| Compound | Symmetry | Theory | Result |
|---|---|---|---|
| CaMgAsBr | R-3m | r²SCAN+rVV10 | hole effective mass in the ab plane 0.82 m_e |
| KGe3As3 | Pnma | r²SCAN+rVV10 | density of states effective mass for electrons 0.97 m_e; electron effective density of states (Nc) at 300 K 2.4e+19 per cm³; E_CB2 − E_CB1 0.00 eV; mh 0.71 m_e; hole DOS mass mdh 1.1 m_e; effective DOS Nv (T = 300 K) 2.9e+19 per cm³ |
| La-Pd-Al compound LaPd2Al5 | Immm | DFT (r2SCAN) | occupation n_5d per La atom 2.1; normalized first moment of the occupied La 5d projected density of states about EF -2.34 eV; occupation n_4f per La atom 0.2; normalized first moment of the occupied La 4f projected density of states about EF -1.62 eV; occupation n_4d per Pd atom 9.3; normalized first moment of the occupied Pd 4d projected density of states about EF -4.37 eV |
| BiCrI6 | C2 | r²SCAN+U+rVV10 | heat of formation -0.52 eV/atom |